Computed values

We ran LAK on r2SCAN geometries on an O atom (bonded to 1 In, 1 Ga and 2 Zn; 3.08 Å from the defect) at an O vacancy holding one H (charge +1; as H on metal; the missing O was bonded to 1 Ga and 2 Zn; nearest metals Ga at 1.7 Å, Zn at 2.2 Å, Zn at 2.3 Å, Ga at 3.2 Å and Ga at 3.4 Å) in amorphous InGaZnO4 (remark: such values missed their lab check; a learned potential made the glass) and found that its quadrupole coupling C_Q of ¹⁷O is 3.63 MHz.